Calculations on perovskite SrHfO3 with 4 Sn for Hf in 8 formula units (one quasi-random cell, stress-free) with r2SCAN+rVV10 (remark: not checked against measurements) yield an energy with respect to 0.5 SrHfO3 + 0.5 SrSnO3 in their perovskite phases of -34.5 meV per formula unit.